In1 Lu1 Ru2 Y2 (space group #139) by GGA-PBEsol => polycrystalline longitudinal sound velocity 4.177 km/s, S-wave velocity of the polycrystalline material 2.239 km/s, Debye temperature ΘD from the average sound velocity 270.7 K
Rh1 Ru1 Sc1 Zr1 (space group #216) by MACE-MPA-0 (machine-learned potential) => polycrystalline longitudinal sound velocity 5.450 km/s, S-wave velocity of the polycrystalline material 2.814 km/s, Debye temperature ΘD from the average sound velocity 363.6 K
Ni3 Pd1 W1 (space group #8) by GGA-PBEsol => polycrystalline longitudinal sound velocity 5.509 km/s, S-wave velocity of the polycrystalline material 2.779 km/s, Debye temperature ΘD from the average sound velocity 403.5 K
Au1 Cl3 K4 (space group #221) by BEEF-vdW => polycrystalline longitudinal sound velocity 3.077 km/s, S-wave velocity of the polycrystalline material 1.733 km/s, Debye temperature ΘD from the average sound velocity 174.5 K
TaRhCo4 (space group F-43m) by PET-OMat-S (machine-learned potential) => polycrystalline longitudinal sound velocity 5.208 km/s, S-wave velocity of the polycrystalline material 2.667 km/s, Debye temperature ΘD from the average sound velocity 384.4 K
ordered Ba0.75Sr0.25IBr (space group #6) by GGA-PBEsol => polycrystalline longitudinal sound velocity 3.003 km/s, S-wave velocity of the polycrystalline material 1.593 km/s, Debye temperature ΘD from the average sound velocity 162.3 K
ordered Ti0.5Hf0.5Cr2 (space group #216) by MACE-MPA-0 (machine-learned potential) => polycrystalline longitudinal sound velocity 5.281 km/s, S-wave velocity of the polycrystalline material 2.328 km/s, Debye temperature ΘD from the average sound velocity 322.2 K
Fe2 Mo1 Rh1 (space group #139) by GGA-PBEsol => polycrystalline longitudinal sound velocity 5.544 km/s, S-wave velocity of the polycrystalline material 3.598 km/s, Debye temperature ΘD from the average sound velocity 510.3 K
Ba2 Fe1 O6 Sb1 (space group #225) by PET-OMat-S (machine-learned potential) (remark: not the ground state) => polycrystalline longitudinal sound velocity 5.990 km/s, S-wave velocity of the polycrystalline material 3.392 km/s, Debye temperature ΘD from the average sound velocity 468.0 K
TiMo2CN2 (space group Cm) by GGA-PBEsol => polycrystalline longitudinal sound velocity 9.243 km/s, S-wave velocity of the polycrystalline material 5.565 km/s, Debye temperature ΘD from the average sound velocity 856.2 K
Be3 Cd1 Mg2 Se6 (space group #5) by GGA-PBEsol => polycrystalline longitudinal sound velocity 4.749 km/s, S-wave velocity of the polycrystalline material 2.470 km/s, Debye temperature ΘD from the average sound velocity 296.3 K
Ge2 Rh1 (space group #58) by GGA-PBEsol => polycrystalline longitudinal sound velocity 5.136 km/s, S-wave velocity of the polycrystalline material 2.681 km/s, Debye temperature ΘD from the average sound velocity 349.9 K
Ag1 In1 Mn1 Zn1 (space group #99) by GGA-PBEsol (remark: doubtful: it relaxed to a cell whose proportions differ from the given one's by over 8%) => polycrystalline longitudinal sound velocity 3.843 km/s, S-wave velocity of the polycrystalline material 1.942 km/s, Debye temperature ΘD from the average sound velocity 257.9 K
As2 In3 P1 (space group #44) by r²SCAN => polycrystalline longitudinal sound velocity 4.399 km/s, S-wave velocity of the polycrystalline material 2.418 km/s, Debye temperature ΘD from the average sound velocity 265.7 K
K2NaIBr2 (space group Immm) by GGA-PBEsol => polycrystalline longitudinal sound velocity 2.895 km/s, S-wave velocity of the polycrystalline material 1.611 km/s, Debye temperature ΘD from the average sound velocity 164.4 K
Nb1 Ta2 V3 (space group #166) by HSE => polycrystalline longitudinal sound velocity 5.131 km/s, S-wave velocity of the polycrystalline material 2.164 km/s, Debye temperature ΘD from the average sound velocity 291.3 K
LaAgZnAl2 (space group Imm2) by GGA-PBEsol => polycrystalline longitudinal sound velocity 4.795 km/s, S-wave velocity of the polycrystalline material 2.653 km/s, Debye temperature ΘD from the average sound velocity 323.2 K
Ir7Cd (space group Fm-3m) by PET-MAD-S 1.6 (machine-learned potential) => polycrystalline longitudinal sound velocity 4.742 km/s, S-wave velocity of the polycrystalline material 2.664 km/s, Debye temperature ΘD from the average sound velocity 360.6 K
Ba2 Mg1 O6 Te1 (space group #225) by PET-OMAD-S (machine-learned potential) => polycrystalline longitudinal sound velocity 5.918 km/s, S-wave velocity of the polycrystalline material 3.480 km/s, Debye temperature ΘD from the average sound velocity 480.5 K
Ni2AuIn3 (space group Cmmm) by GGA-PBEsol => polycrystalline longitudinal sound velocity 4.172 km/s, S-wave velocity of the polycrystalline material 2.133 km/s, Debye temperature ΘD from the average sound velocity 269.5 K
Au1 Cr3 Ir2 Zr6 (space group #65) by GGA-PBEsol => polycrystalline longitudinal sound velocity 4.832 km/s, S-wave velocity of the polycrystalline material 2.355 km/s, Debye temperature ΘD from the average sound velocity 305.6 K
Mg1 Rh1 Zn1 Zr1 (space group #216) by PET-OMat-S (machine-learned potential) => polycrystalline longitudinal sound velocity 4.803 km/s, S-wave velocity of the polycrystalline material 2.278 km/s, Debye temperature ΘD from the average sound velocity 295.9 K
Ta5NbCd3Ag (space group Amm2) by GGA-PBEsol => polycrystalline longitudinal sound velocity 4.142 km/s, S-wave velocity of the polycrystalline material 2.225 km/s, Debye temperature ΘD from the average sound velocity 280.9 K
F6 Na1 Rh1 Tl2 (space group #225) by PET-OMAD-S (machine-learned potential) => polycrystalline longitudinal sound velocity 3.172 km/s, S-wave velocity of the polycrystalline material 1.599 km/s, Debye temperature ΘD from the average sound velocity 215.2 K
Al1 Ca2 O6 Ta1 (space group #225) by SevenNet-0+D3(BJ) (machine-learned potential) => polycrystalline longitudinal sound velocity 7.532 km/s, S-wave velocity of the polycrystalline material 4.233 km/s, Debye temperature ΘD from the average sound velocity 623.6 K
ordered Ga0.5Al0.25In0.25As0.75Sb0.25 (space group #8) by GGA-PBEsol => polycrystalline longitudinal sound velocity 4.561 km/s, S-wave velocity of the polycrystalline material 2.578 km/s, Debye temperature ΘD from the average sound velocity 290.4 K
Ca1 Ge1 Pd1 Ru1 Si1 (space group #20) by HSE => polycrystalline longitudinal sound velocity 5.707 km/s, S-wave velocity of the polycrystalline material 3.326 km/s, Debye temperature ΘD from the average sound velocity 423.8 K
LiYAuAl (space group F-43m) by PET-OMat-S (machine-learned potential) => polycrystalline longitudinal sound velocity 4.342 km/s, S-wave velocity of the polycrystalline material 2.332 km/s, Debye temperature ΘD from the average sound velocity 292.0 K
Ag3 Br4 Cu1 (space group #215) by GFN1-xTB (tight binding) => polycrystalline longitudinal sound velocity 3.162 km/s, S-wave velocity of the polycrystalline material 1.145 km/s, Debye temperature ΘD from the average sound velocity 125.1 K
Y4Se3S (space group Pm-3m) by LDA => polycrystalline longitudinal sound velocity 5.081 km/s, S-wave velocity of the polycrystalline material 2.625 km/s, Debye temperature ΘD from the average sound velocity 313.6 K
Nb2 Ti3 Zn1 (space group #65) by GGA-PBEsol => polycrystalline longitudinal sound velocity 5.221 km/s, S-wave velocity of the polycrystalline material 2.378 km/s, Debye temperature ΘD from the average sound velocity 315.6 K
Ba3SrZn4In4 (space group Pm) by GGA-PBEsol => polycrystalline longitudinal sound velocity 3.019 km/s, S-wave velocity of the polycrystalline material 1.650 km/s, Debye temperature ΘD from the average sound velocity 181.8 K